Calculated properties

Ge₃Sn (Cm, monoclinic) was studied in PW91 (remark: doubtful: it includes the strain energy of another functional's geometry), where its formation energy per atom equals 0.0 eV/atom.
Within PBEsol+D3, CdGa₂S₄ (cadmium gallium sulfide) (Fd3̄m, cubic) is found to have a formation energy per atom of -0.7 eV/atom.